Computed values

Within DFT (r2SCAN), LaCoCuAl5 in Imm2 is found to have an ε″ (interband, 0.5 eV) of 43, an ε″ (interband, 0.75 eV) of 41, an ε″ (interband, 1 eV) of 27, an ε″ (interband, 1.25 eV) of 22, an ε″ (interband, 1.5 eV) of 22 and an ε″ (interband, 2 eV) of 24.